- As1 Mo3 (Pm-3n, no. 223): rSCAN (remark: doubtful: it includes the strain energy of another functional's geometry) enthalpy of formation -0.03 eV per atom
- tetragonal SrSnO3 (I4/mcm), -1.2% uniaxial strain along [110]: PBEsol CBM effective mass 0.29 m_0
- silver bifluoride (AgHF2) (P63/mmc, no. 194): r2SCAN (remark: doubtful) hole conductivity effective mass (directional harmonic mean) 5.913 m_0
- N4 Ti4 V1 (I4/m, no. 87): PBEsol+DMFT largest persistent d-electron local moment in the paramagnet 0.660 Bohr magnetons, maximum instantaneous local moment of a d shell 1.961 Bohr magnetons, effective mass enhancement 1.458
- Fe7 Sn1 (I4/mmm, no. 139): SCAN+rVV10 electronic density of states near the Fermi level (within about 0.2 eV) 0.524 states/eV per atom, electron spin polarization in an energy window around EF -29.53 %, maximum local spin moment 2.592 Bohr magnetons
- C3 Hf2 Nb2 (C2/m, no. 12): r2SCAN electronic density of states near the Fermi level (within about 0.2 eV) 0.296 states/eV per atom
- Cu2CdSnSe3Te (Amm2): AM05 (remark: doubtful: it includes the strain energy of another functional's geometry) energy per atom referenced to the Cm atomic arrangement 5.449 meV atom⁻¹
- C17H15NO4 (P1, no. 1), -1% (001) biaxial strain: rVV10 εzz (z normal to the (001) plane) 1.556 %
- C10H8Cl2F2N2Pt (P-1), at 0.5 GPa: r2SCAN+D3(BJ) CBM effective mass 2.16 m_0
- Co7 Ni3 (C2/m, no. 12): r2SCAN enthalpy of formation -0.02 eV per atom
- Pb3ZnSe2Te2 (R-3m): M06-SX computed minimum direct energy gap 0.980 eV
- barium iron tantalate (Ba2FeTaO6) (P4/mmm, no. 123), 67% unlike-species pairs, P4/mmm ordering: PBEsol (remark: not the ground state) total magnetic moment per atom 0.43 μB/atom